DFT results

| crystal | system | method | density [g/cm^3] | average nearest-neighbor distance ⟨dNN⟩ [angstrom] | distance from palladium to the closest atom in its first coordination shell [angstrom] | maximum first-shell bond length around palladium [angstrom] | relative change in the (110) interplanar spacing [%] |
|---|---|---|---|---|---|---|---|
| CsCl-type PdMn | +1.5% biaxial strain in the (110) plane | DFT (PBEsol) | 9.302 | 2.629 | 2.629 | 2.681 | -1.431 |